Calculated properties

Within HSE06, Mn(Ti) in tetragonal strontium titanium oxide (charge -1, spin 2, about C1 symmetry) (remark: some of the distortion may be the host's own) is found to have a combined contribution of all manganese atoms to the net spin magnetisation of 3.69 electrons, a combined contribution of all oxygen atoms to the net spin magnetisation of 0.22 electrons, a combined contribution of all strontium atoms to the net spin magnetisation of 0.00 electrons and a combined contribution of all titanium atoms to the net spin magnetisation of 0.09 electrons.